formula; space group; system; theory; remark; magnetization M [μB per atom]
monoclinic vanadium zinc bromide (VZnBr4); #12; -; PBEsol+SOC; not the ground state; 0.50
MnAgZnIn; P4mm; -; r²SCAN; -; 0.89
rhombohedral titanium aluminum oxide (TiAlO3); #148; biaxial ε_∥ = +1%, (0001) plane; AM05; -; 0.20
tetragonal ScTiInAl intermetallic; #139; in the unit cell of ZrScInAl; DFT-LDA; -; 0.16
BaSr2NiSi2O8; P-3m1; -; r2SCAN+rVV10; -; 0.14
orthorhombic TaWCo4 intermetallic; #65; in the unit cell of TaWMo4; r²SCAN; -; 1.18
cubic scandium nickel arsenide (ScNiAs); #216; in the unit cell of ScPdAs; HSE; -; 0.00
NbCo2Cu; Fm-3m; on the lattice of NbCo2Al; LAK; -; 0.75